Crystal; System; Theory; Remark; Result
3.12 cat.% Al + 3.12 cat.% Gd co-doped tetragonal HfO2 (P42/nmc) with compensating O vacancies on 1.56% of O sites; stress-free, one quasi-random Hf30AlGdO63 cell; r2SCAN+rVV10; "not checked against measurements; the tetragonal cell is distorted, and is tetragonal only on average"; "Hill bulk modulus, BH 192 GPa; Hill-averaged shear modulus 63 GPa"
aqueous Zr–N bond cleavage by H2O in ZrF3-NHZr(OH)3 (oxidized Zr nitride surface cluster); 3 further explicit waters, in pure water, hydrolysis; ωB97M-V/SMD//B3LYP-D4; "this method missed its lab check; the metal has fewer neighbors than in many solids, so may react far more easily than its film; the metal may hold too few waters; ωB97M-V's barriers on metals are below measured ones; forms with a further bridge, which can be much lower, were left out"; "gas-phase electronic contribution to the activation free energy at 25 °C 49.5 kJ mol⁻¹; ΔΔG‡_solv (continuum model, 25 °C) 31.7 kJ mol⁻¹; vibrational zero-point term in the activation Gibbs energy at T = 25 °C -3.8 kJ mol⁻¹; thermal enthalpy contribution to the Gibbs free energy of activation at 25 °C -1.1 kJ mol⁻¹; entropy term (-TΔS) of the free energy barrier at 25 °C 1.1 kJ mol⁻¹"